Simulation summary

## wurtzite gallium nitride (space group P63mc), Ge replacing Ga paired with Fe replacing Ga, charge 0, spin 2, about C1 symmetry, nucleus: Ga with 4 N at 1.94 to 1.95 Å, 3.22 Å from the atom with the most spin
DFT-HSE06 results
remark: the isotropic part lacks core polarization
gallium-69 contact hyperfine constant: 6.33 MHz
b(⁶⁹Ga) (axial hf term, A∥ = a + 2b): 0.56 MHz